First-principles data

crystal, case, theory, ΔE_ZPE for the barrier measured from the adsorbed state [eV], zero-point contribution to the energy of the transition state above the separated reactants [eV], ΔZPE_ads (before reaction) [eV], "ΔE_ZPE for the reaction, from isolated reactants to isolated products [eV]"
low-cristobalite SiO2(101) with 4.9 F per nm², "ligand transfer F* + HBr → Br* + HF, which hands Br to a top Si atom (originally bonded to 3 O and 1 F), 1.63 nm² surface cell", r²SCAN+rVV10, -0.02, 0.00, 0.02, 0.03